Simulation summary

Task: estimate the DFT-HSE06 result for BeSiSb2 (Aem2) (remark: doubtful: it includes the strain energy of another functional's geometry).
Answer: energy relative to the I-42d ordering 29.20 meV atom⁻¹

Q: What does DFT-r2SCAN give for AgAlS2 (Aem2) (remark: doubtful: it includes the strain energy of another functional's geometry)?
A: The energy relative to the I-42d ordering is 70.26 meV atom⁻¹.